{"formula": "tetragonal CaLa4N4", "sg": "I4/m, No. 87", "xc": "r2SCAN", "D_calc [g/cm^3]": 5.91, "ΔE vs. competing phases [meV per atom]": 33, "energy of cohesion [eV atom⁻¹]": 5.43, "N(EF) [per eV per atom]": 0.26}
{"formula": "monoclinic KBaYS3", "sg": "C2/m, No. 12", "xc": "r2SCAN with the gap of HSE06, with independent particles", "Im(ñ) of the film at 193 nm": 1.13, "refractive index n of the film at 193 nm": 2.43}